First-principles data

According to RPA@r2SCAN, tetragonal ordered Al0.5In0.5O [I4mm] has an excess enthalpy over a mechanical mixture of I4/mmm InO and I4/mmm AlO of -30.24 meV per atom.